compound	case	method	remark	O 1s chemical shift in binding energy, referenced to the average of all O sites in the defect-free film [eV]
InGaZnO$_4$ (amorphous, quench rate = 3 K/ps)	O atom (neighbours Zn at 1.86 Å (which has 4 O), In at 2.06 Å (6 O), In at 2.09 Å (6 O)), pristine structure from quench run 1	LAK ΔSCF on r2SCAN geometries	not checked against measurements; a learned potential made the glass	-0.57